Calculated properties

According to DFT-r2SCAN, Sm4O4Se3 (Amm2) (at 300 kelvin) has a cutoff frequency for 50% of the phonon heat transport in 100 nm grains of 71 1/cm and a cutoff frequency for 90% of the phonon heat transport in 100 nm grains of 353 1/cm.

At the DFT-r2SCAN level, SrCaN (C2/m) shows a TCR at 300 K of 0.40 % per K, a ρ(77 K) of 1.2 μΩ cm, a 8 nm wire resistivity at 300 K along the best of three axes of 26 μΩ cm, a current-weighted carrier mean free path ℓ (300 K) of 37 nm, a Drude momentum relaxation time at 300 K of 69 fs and an electronic heat conductivity λ_e at 300 K by the Wiedemann–Franz–Lorenz law of 74 W/mK.

At the HSE06 with spin–orbit coupling level, BaMg4Si3 (P4/mmm) shows an intrinsic σ/τ along the a axis at 300 K of 34 ×10¹⁸ per Ω m s, an intrinsic σ/τ along the a axis at 600 K of 39 ×10¹⁸ per Ω m s, an intrinsic σ/τ along the a axis at 900 K of 47 ×10¹⁸ per Ω m s, a conductivity-to-relaxation-time ratio (undoped, c direction, 300 K) of 13 ×10¹⁸ per Ω m s, a conductivity-to-relaxation-time ratio (undoped, c direction, 600 K) of 15 ×10¹⁸ per Ω m s and a conductivity-to-relaxation-time ratio (undoped, c direction, 900 K) of 17 ×10¹⁸ per Ω m s.

According to DFT-r2SCAN, monoclinic Ga2S3 (Cc) (remark: signs depend on the cell's orientation) has a piezoelectric strain tensor component d31 of -1.6 pC/N, a piezoelectric strain tensor component d32 of -2.5 pC/N, a piezoelectric strain tensor component d33 of 1.4 pC/N and a piezoelectric strain tensor component d35 of -3.4 pC/N.

According to HSE06 with spin–orbit coupling, hole-type charge carriers in Ca2ZrTiGe2O10 (P-1) has a 600 K Seebeck coefficient when doped to 1e+18 carriers per cubic centimeter of 762 μV/K, a 600 K Seebeck coefficient when doped to 1e+19 carriers per cubic centimeter of 564 μV/K, a 600 K Seebeck coefficient when doped to 1e+20 carriers per cubic centimeter of 367 μV/K and a 600 K Seebeck coefficient when doped to 1e+21 carriers per cubic centimeter of 182 μV/K.

According to DFT-HSE06, Ca2AlNbO6 (P21/c) has a high-frequency dielectric constant of 4.01, a refractive index n of 2.00, a linear birefringence of 0.014, a below-bandgap Fresnel reflectance of 0.112 and an optical polarizability of 13.2 Å³ per formula unit.

At the DFT-r2SCAN level, AuO (C2/c) (at 600 kelvin) shows a median speed of heat-carrying phonons along the lowest-κ direction of 0.98 km s⁻¹ and a median relaxation time of heat-carrying phonons along the lowest-κ direction of 11 ps.

At the r2SCAN+U level, hexagonal dicerium trioxide (at 300 kelvin) shows a median phonon mean free path for heat conduction of 9.1 nm, a median group speed of heat-conducting phonon modes of 2.8 km s⁻¹ and a median lifetime of heat-carrying phonons of 3.6 ps.

At the r2SCAN+rVV10 level, In(TeO3)F (P21/c) shows a shortest Te–O distance of 1.91 angstrom, a shortest In–O distance of 2.11 angstrom and a shortest In–F distance of 2.19 angstrom.

According to DFT-r2SCAN, IrGeP (Pmn21) (at 600 kelvin) has a cutoff frequency for 50% of the phonon heat transport in 100 nm grains of 100 1/cm and a cutoff frequency for 90% of the phonon heat transport in 100 nm grains of 174 1/cm.

At the HSE06 with spin–orbit coupling level, holes in ScI3 (R-3) shows a 900 K Seebeck coefficient when doped to 1e+18 carriers per cubic centimeter of 678 μV/K, a 900 K Seebeck coefficient when doped to 1e+19 carriers per cubic centimeter of 479 μV/K, a 900 K Seebeck coefficient when doped to 1e+20 carriers per cubic centimeter of 284 μV/K and a 900 K Seebeck coefficient when doped to 1e+21 carriers per cubic centimeter of 104 μV/K.

At the HSE06 with spin–orbit coupling level, In4Te3 (Pnnm) shows a conductivity-to-relaxation-time ratio (undoped, c direction, 300 K) of 0.00018 ×10¹⁸ per Ω m s, a conductivity-to-relaxation-time ratio (undoped, c direction, 600 K) of 0.031 ×10¹⁸ per Ω m s and a conductivity-to-relaxation-time ratio (undoped, c direction, 900 K) of 0.25 ×10¹⁸ per Ω m s.